DFT results

| Compound | Symmetry | System | Theory | Remark | Result |
|---|---|---|---|---|---|
| atomic Cl adsorbed on Ru(0001) precovered with 5.9 Cl per nm² | - | 1.02 nm² cell | rev-vdW-DF2 | this method missed its lab check on clean surfaces | adsorption energy (negative if bound) -3.38 eV; change in adsorption energy from the clean surface (positive if weaker) 0.65 eV |
| bixbyite indium oxide | Ia3̄, No. 206 | Fᵢ-V_In complex, In sublattice position coordinated by 6 O atoms, mean separation 2.19 Å, total spin magnetization 1 μB (charge state -1), 0 μB (charge state -2) | r2SCAN meta-GGA | one charge is never the lowest (negative U); the same atoms are lower as another defect; it has rearranged away from the named sites | mass-weighted displacement ΔQ between the charge states (-1/-2) 13.02 amu^½ Å; largest displacement of an atom between the charge states (-1/-2) 2.11 Å |
| OH-terminated GaN(0001) with H₂O replacing OH on one in four of the top Ga atoms | - | C atom (in C3H9Si; bonded to 3 H and Si; one of 3 alike) of reacted SiMe3Cl (split into C3H10OSi (with OH from the slab, with no bond to the surface) and Cl (on Ga)), adsorption density 0.95 nm⁻² | r²SCAN on r²SCAN+rVV10 geometries | the slab has an unscreened polarization field; the surface is metastable, as it has a lower form; other products may be lower | Bader charge of C (ground state) -0.72 e; Bader charge of C (with the core hole, counting its charge) -1.41 e; adsorbate's gain of Bader electrons with the core hole (which overstates the charge transfer) 0.10 |
| amorphous indium gallium zinc oxide with an atomic ratio of In:Ga:Zn = 4:1:1 | - | In atom (neighbours O at 2.09, 2.10, 2.20 and 2.25 Å; H at 1.75 Å; nearest metal In at 3.18 Å; 1.75 Å from the defect) at an O vacancy holding one H (charge -1; as H on metal; the missing O was bonded to 4 In; nearest metals In at 1.6 Å, In at 2.0 Å, In at 2.3 Å, In at 2.7 Å and In at 3.8 Å) | HSE06 on r²SCAN geometries | such values missed their lab check, which had only other elements; a learned potential made the glass; it may ionize in a larger cell; metals trap two of the electrons, and in HSE06 such forms are almost never as stable as charge +1 | quadrupole coupling C_Q of ¹¹⁵In -356 MHz; field-gradient asymmetry η 0.66 |
| substitutional N on the O site in amorphous Ga-Zn-O (Ga:Zn = 1:2) | - | O site, d(O–Ga) = 1.89, 1.95 Å and d(O–Zn) = 2.09, 2.15 Å in the defect-free cell, EF = E_CBM, chemical potentials from ½N₂ and ½O₂ | HSE06 (relaxed in HSE06) | a learned potential made the glass; not checked against measurements, and a related check on crystals missed; one site in one model; may include the glass's own relaxation | formation energy (charge +1) 4.93 eV; formation energy (charge 0) 4.29 eV; formation energy (charge -1) 3.07 eV |
| baddeleyite (zirconia) | - | N_O-Cl_O complex, charge -1, spin 1/2, on the O site with 4 Zr at a mean 2.21 Å and the O site with 3 Zr at a mean 2.09 Å, about C1 symmetry, nucleus: Zr with 7 O at 2.04 to 2.31 Å, 3.27 Å from the atom with the most spin | HSE06 hybrid DFT | hardly checked against measurements for such a metal; much of the isotropic part may be the PAW potential's error; the isotropic part is numerically unsure by about 3 MHz; the orbital term is left out, and may be large; the isotropic part lacks core polarization | isotropic ⁹¹Zr hyperfine coupling a 4.39 MHz |
| a-InZnO (In:Zn = 1:3) | - | Zn atom (bonded to 4 O at 1.93 to 2.01 Å), pristine, quenched model 7 | HSE06 on r²SCAN geometries | such values missed their lab check; a learned potential made the glass; the sign means little, as η is near 1 | quadrupole coupling C_Q of ⁶⁷Zn -16.2 MHz |
| HNMe2 adsorbed on GaAs(110), with one OH on each top Ga and one H on each top As | - | undissociated, 0.74 molecules/nm² | r²SCAN+rVV10 | the surface is metastable, as it has a lower form; at best metastable, as a reacted form is lower in r2SCAN+rVV10; a bond of the surface opens | deformation energy of the surface 1.29 eV; deformation energy of the adsorbate 0.05 eV; interaction energy of the deformed adsorbate and surface -2.33 eV; nonlocal dispersion term of the adsorption energy -0.23 eV |